First-principles data

[r²SCAN+D3(BJ)] Mo2ReS4Se2 (space group Cm), at a pressure of 1 GPa: lattice constant a = 12.42 Å, lattice constant b = 3.214 Å, lattice constant c = 9.597 Å, density = 6.688 g/cm³, mean distance to the nearest neighbour = 2.412 Å, shortest distance from Mo to its first shell of neighbours = 2.377 Å
[hybrid DFT (HSE06)] reidite (zirconium orthosilicate) (space group I4_1/a), at a pressure of 8 GPa: lattice constant a = 4.692 Å, lattice constant c = 10.34 Å, density = 5.346 g/cm³, mean distance to the nearest neighbour = 1.720 Å, shortest distance from Si to its first shell of neighbours = 1.638 Å, longest distance from Si to its first shell of neighbours = 1.638 Å; vs experiment: ZrSiO4 (reidite, scheelite type, I41/a) at ambient pressure: density 5.16 g/cm³; ZrSiO4 (scheelite type, I41/a) at ambient pressure: a = 4.73, c = 10.48 Å
[DFT (r2SCAN)] SrLaCu2Ga12 (space group I4/mmm): lattice constant a = 6.226 Å, lattice constant c = 15.47 Å, density = 6.594 g/cm³, mean distance to the nearest neighbour = 2.623 Å
[DFT (r2SCAN)] Ni3Sn-type Ni3In: lattice constant a = 5.288 Å, lattice constant c = 4.185 Å, density = 9.535 g/cm³, mean distance to the nearest neighbour = 2.518 Å, shortest distance from Ni to its first shell of neighbours = 2.475 Å, longest distance from Ni to its first shell of neighbours = 2.813 Å; vs experiment: a = 5.32 Å (Ni3Sn type)